cubic antiperovskite Mg$_{3}$PN
functional: derived from G0W0 with the Wannier-Mott model (from r2SCAN)
calculated absolute difference between the optical band gap and 3.1 eV: 0.28 eV